DFT results

At the r2SCAN level, Cu1 Ga2 O10 Se3 (space group No. 53) shows a dNN(Se–O) of 1.69 angstrom, a dNN(Ga–O) of 1.84 angstrom and a dNN(Cu–O) of 1.90 angstrom. According to r2SCAN, Pt4 Rh1 Ta1 (space group No. 12) has a C_abs/V of a small sphere in water (400–700 nm) of 11 μm²/μm³ and a C_abs/V of a small sphere in water (700–1350 nm) of 3.7 μm²/μm³. At the r²SCAN+U+rVV10 level, Br4 F2 Tl2 V1 (space group No. 139) shows a splitting between the top valence band and the next same-spin band of 0.09 eV. At the r²SCAN+U+rVV10 level, Hg2CoBr6 (space group C2/c) shows a dNN(Co–Br) of 2.41 angstrom and a dNN(Hg–Br) of 2.54 angstrom. According to r2SCAN, Co3 Ge2 La1 (space group No. 194) has a real relative permittivity (n² − k²) at 633 nm of -2.0 and an imaginary part of the dielectric function at 633 nm of 16. At the r2SCAN level, Al1 Ca3 N3 (space group No. 176) shows a mean net atomic charge of Ca from Bader analysis of 1.45 e, a mean net atomic charge of Al from Bader analysis of 2.25 e and a mean net atomic charge of N from Bader analysis of -2.20 e. According to r2SCAN, Ca1 Ni3 Si2 (space group No. 12) has a real relative permittivity (n² − k²) at 633 nm of -7.9 and an imaginary part of the dielectric function at 633 nm of 13. At the r2SCAN level, C1 Ge1 Ta1 V1 (space group No. 187) shows an ε″ (interband, 3 eV) of 14 and an ε″ (interband, 5 eV) of 13. At the r2SCAN level, Ir1 O6 Rb3 (space group No. 128) shows a dNN(Ir–O) of 1.85 angstrom and a dNN(Rb–O) of 2.75 angstrom. At the r²SCAN+rVV10 level, Bi1 Ge1 K1 S4 (space group No. 14) shows a single-crystal elastic constant C11 of 63.9 GPa, a single-crystal elastic constant C12 of 7.8 GPa, a single-crystal elastic constant C13 of 12.1 GPa, a single-crystal elastic constant C22 of 51.9 GPa, a single-crystal elastic constant C23 of 6.2 GPa and a single-crystal elastic constant C33 of 39.2 GPa. According to r²SCAN+rVV10, Ag1 Cr1 Te4 (space group No. 10) has a single-crystal elastic constant C11 of 55.0 GPa, a single-crystal elastic constant C12 of 23.7 GPa, a single-crystal elastic constant C13 of 17.0 GPa, a single-crystal elastic constant C22 of 91.8 GPa, a single-crystal elastic constant C23 of 23.3 GPa and a single-crystal elastic constant C33 of 58.1 GPa. At the r2SCAN level, Sc5NiIn2 (space group Pbam) shows an average volume per atom of 21 Å3/atom.